Simulation summary

Mg$_3$ZnGa in P1 was studied in r2SCAN, where its shortest Zn–Ga distance equals 2.62 angstrom, its shortest Mg–Ga distance equals 2.75 angstrom and its shortest Mg–Zn distance equals 2.77 angstrom.
Within r2SCAN, Cs$_2$Rb$_3$ReO$_6$ in C2/m is found to have a shortest Re–O distance of 1.90 angstrom, a shortest Rb–O distance of 2.76 angstrom and a shortest Cs–O distance of 2.84 angstrom.
Within r2SCAN, Rb$_2$TlGa$_3$F$_{12}$ in R$\bar{3}$m is found to have a shortest Ga–F distance of 1.82 angstrom, a shortest Tl–F distance of 2.75 angstrom and a shortest Rb–F distance of 2.78 angstrom.
RbTcF$_5$ in C2/c was studied in r2SCAN, where its shortest Tc–F distance equals 1.91 angstrom and its shortest Rb–F distance equals 2.85 angstrom.
Within r2SCAN+U, Ca4VF10 in C2/m is found to have a shortest V–F distance of 2.14 angstrom and a shortest Ca–F distance of 2.29 angstrom.
Within r2SCAN, Sc4NiAl3 in P4/mmm is found to have a shortest Sc–Ni distance of 2.76 angstrom and a shortest Sc–Al distance of 2.91 angstrom.
Within r2SCAN, Mg8Pd2Sn in Imm2 is found to have a shortest Mg–Pd distance of 2.70 angstrom and a shortest Mg–Sn distance of 2.87 angstrom.
Within r2SCAN, Y2PdAgGa4 in Amm2 is found to have a nearest-neighbour Ga–Ga distance of 2.53 angstrom, a shortest Pd–Ga distance of 2.67 angstrom, a shortest Ag–Ga distance of 2.70 angstrom, a shortest Y–Pd distance of 2.97 angstrom and a shortest Y–Ag distance of 3.00 angstrom.
Ra$_2$CuScO$_4$ in P4/mmm was studied in r2SCAN, where its shortest Cu–O distance equals 1.79 angstrom, its shortest Sc–O distance equals 2.10 angstrom and its shortest Ra–O distance equals 2.84 angstrom.
Within r2SCAN+rVV10, Rb$_2$MgHg$_2$Se$_4$ in C2/m is found to have a shortest Hg–Se distance of 2.59 angstrom, a shortest Mg–Se distance of 2.75 angstrom and a shortest Rb–Se distance of 3.47 angstrom.
Within r2SCAN, Zr2TiSe4 in C2/m is found to have a shortest Ti–Se distance of 2.62 angstrom and a shortest Zr–Se distance of 2.69 angstrom.
ScAuZn$_3$ in Imm2 was studied in r2SCAN, where its nearest-neighbour Zn–Zn distance equals 2.40 angstrom, its shortest Au–Zn distance equals 2.49 angstrom and its shortest Sc–Zn distance equals 2.85 angstrom.
Within r2SCAN, Cs$_2$IF$_7$ in C2/c is found to have a shortest I–F distance of 2.01 angstrom and a shortest Cs–F distance of 2.97 angstrom.
Tl$_6$SeBr$_2$Cl$_2$ in C2/m was studied in r2SCAN+rVV10, where its shortest Tl–Se distance equals 2.98 angstrom, its shortest Tl–Cl distance equals 3.02 angstrom and its shortest Tl–Br distance equals 3.13 angstrom.
ScPd$_4$Ga in C2/m was studied in r2SCAN, where its shortest Pd–Ga distance equals 2.63 angstrom and its shortest Sc–Pd distance equals 2.69 angstrom.
WPt12In3 in P4/mmm was studied in r2SCAN, where its nearest-neighbour Pt–Pt distance equals 2.73 angstrom, its shortest W–Pt distance equals 2.73 angstrom and its shortest Pt–In distance equals 2.80 angstrom.
Within r2SCAN, GdCrOS$_2$ in C2/m is found to have a shortest Cr–O distance of 1.97 angstrom, a shortest Gd–O distance of 2.27 angstrom and a shortest Cr–S distance of 2.41 angstrom.
Pd3Au3Ga2 in P-62m was studied in r2SCAN, where its shortest Pd–Ga distance equals 2.60 angstrom and its shortest Au–Ga distance equals 2.75 angstrom.
Cr2Rh3Ir3 in P-6m2 was studied in r2SCAN, where its shortest Cr–Ir distance equals 2.65 angstrom and its shortest Cr–Rh distance equals 2.66 angstrom.
Y2PdZn3 in Pmm2 was studied in r2SCAN, where its nearest-neighbour Zn–Zn distance equals 2.49 angstrom, its shortest Pd–Zn distance equals 2.58 angstrom, its shortest Y–Zn distance equals 3.04 angstrom and its shortest Y–Pd distance equals 3.05 angstrom.
Pr4SiBr6 in Pbam was studied in r2SCAN+rVV10, where its shortest Pr–Si distance equals 2.85 angstrom and its shortest Pr–Br distance equals 3.00 angstrom.
Within r2SCAN+rVV10, PbEu$_2$I$_6$ in R$\bar{3}$m is found to have a shortest Eu–I distance of 3.23 angstrom and a shortest Pb–I distance of 3.24 angstrom.
Within r2SCAN, NiGe$_2$ in Fm$\bar{3}$m is found to have a shortest Ni–Ge distance of 2.46 angstrom.
Within r2SCAN+rVV10, Rb$_3$SmTb$_2$S$_6$ in C2/m is found to have a shortest Tb–S distance of 2.78 angstrom, a shortest Sm–S distance of 2.81 angstrom and a shortest Rb–S distance of 3.29 angstrom.